Computed values

Crystal	Case	Theory	Longest Co-Cl bond length within the adsorbate [Å]
Co(tmeda)Cl2 adsorbed on Co/Si-terminated CoSi(100) precovered with 5.1 CH3 per nm²	1.56 nm² cell, tmeda: tetramethylethylenediamine	rev-vdW-DF2	2.28